DFT results

r²SCAN+rVV10 gives the reaction O-Co(C5H5)* + H2O + H2O → O-Co(OH)* + CpH + H2O (co-reactant's ligand exchange; following O-H* + CoCp2 → O-Co(C5H5)* + CpH; the grafted Co is bonded to one O and one OH of the surface) on hydroxylated α-cristobalite SiO2(101) with 4.9 single silanols per nm² (periodic surface cell, 1.63 nm²) (remark: not checked against measurements; the reference surface isn't in its lowest form; the reference surface relaxed to a lower form) a co-adsorption energy of both molecules before reaction, negative if bound of -1.58 eV, a ΔE_rxn from the separated reactants to the separated products of 0.55 eV, an E(adsorbed products) − E(separated reactants), before desorption of -1.14 eV and an energy required to desorb both gaseous products of 1.69 eV.